Formula  Space group  System  Theory  a [Å]  b [Å]  c [Å]  Mean distance between the dopant and its 10 nearest neighbours [Å]  Change in average atomic volume [%]
orthorhombic La5Rh2Ge (lanthanum rhodium germanide)  #69  tin replacing germanium (Sn_Ge), substituted fraction x = 1/4  r²SCAN  11.38  11.39  13.72  3.446  1.617